First-principles data

Within ωB97M-V//ωB97X-D3(BJ), the gas-phase dissociative electron attachment e⁻ + MoCl2(NMe2) → MoCl2⁻ + NMe2 (remark: not checked against measurements) is found to have a thermochemical threshold energy at 0 K of 0.96 eV.
the gas-phase dissociative electron attachment e⁻ + ZnEt2(NCMe) → ZnEt(NCMe)⁻ (as loosely held pieces) + C2H5 (NCMe: acetonitrile) was studied in ωB97M-V//ωB97X-D3(BJ) (remark: not checked against measurements), where its thermochemical threshold energy at 0 K equals 1.81 eV.
Within B2GP-PLYP-D3(BJ)//ωB97X-D3(BJ), N2H⁺ formation from gas-phase N2H2 (e⁻ + N2H2 → N2H⁺ + H + 2e⁻) (parent molecule: diazene) (remark: this method's mean absolute error is over its lab check's limit) is found to have a thermochemical threshold energy at 0 K of 10.75 eV.
the gas-phase dissociative electron attachment e⁻ + MeCH=NH → HCNH + CH3⁻ (parent molecule: ethanimine) was studied in CCSD(T)//ωB97X-D3(BJ) (remark: not checked against measurements), where its thermochemical threshold energy at 0 K equals 3.74 eV.